{"compound": "GaCr(HF2)F5", "space_group": "Pc", "method": "r2SCAN+U", "magnetization M [μ_B/atom]": 0.00}
{"compound": "Mn3Cr2S6", "space_group": "P-3m1", "method": "r2SCAN+rVV10", "remark": "the magnetic order is undecided", "maximum local moment m_max [μ_B]": 4.27, "magnetisation μ0M [T]": 0.67, "E(lowest non-FM order) − E(FM) [meV per magnetic atom]": -50}
{"compound": "La2NiCrO6", "space_group": "P21/c", "method": "r2SCAN+U", "mean atomic volume [Å³/atom]": 11.8}
{"compound": "Gd2Cu9Al8", "space_group": "R-3m", "method": "r2SCAN meta-GGA", "magnetization M [μ_B/atom]": 0.00}
{"compound": "Mn2B", "space_group": "I4/mcm", "system": "no spin", "experiment": "Mn2B (tetragonal, I4/mcm): density = 7.18 g/cm³ (theoretical density)", "method": "GGA-PBE", "ρ_calc [g/cc]": 7.63, "cohesive energy of the solid [eV/atom]": 5.07, "electronic DOS g(EF) [per eV per atom]": 0.77}
{"compound": "LiMgGe", "space_group": "P-62m", "method": "GGA-PBE", "ρ_calc [g/cc]": 3.10, "decomposition energy ΔEd (compound minus competing phases) [meV/atom]": 27, "cohesive energy of the solid [eV/atom]": 2.56, "electronic DOS g(EF) [per eV per atom]": 0.23}
{"compound": "Fe7Pt", "space_group": "Im-3m", "method": "GGA-PBE", "maximum local moment m_max [μ_B]": 2.74, "magnetisation μ0M [T]": 2.23, "magnitude of the spin polarization at the Fermi level [%]": 37, "E(lowest non-FM order) − E(FM) [meV per magnetic atom]": 148}
{"compound": "CsLi2Cl3", "space_group": "I4/mmm", "method": "GGA-PBE", "theoretical band gap [eV]": 5.19}